First-principles data

GGA-PBEsol gives beryllium-doped HfO2, monoclinic P21/c polymorph, 3.12% cation-site substitution, 1.56% of O sites vacant as compensation (polar-phase (001) in-plane lattice, ε_∥ = -2%, this phase in its lowest-energy epitaxial orientation, single quasirandom Hf31BeO63 supercell) (remark: not checked against measurements) an energy difference from the polar Pca2_1 film, E − E_film(Pca2_1) of -65.7 meV per formula unit.

GGA-PBEsol gives lutetium-doped HfO2, monoclinic P21/c polymorph, 6.25% cation-site substitution, 1.56% of O sites vacant as compensation (polar-phase (111) in-plane lattice, ε_∥ = +2%, this phase in its lowest-energy epitaxial orientation, single quasirandom Hf30Lu2O63 supercell) (remark: not checked against measurements) an energy difference from the polar Pca2_1 film, E − E_film(Pca2_1) of -16.2 meV per formula unit.